DFT results

Formula, Space group, Method, "Energy of mixing ΔE_mix (reference states: SnSi₃ and SnGe₃, both in space group Cm) [meV per atom]"
SnSi2Ge, Cm, HSE06, 10.03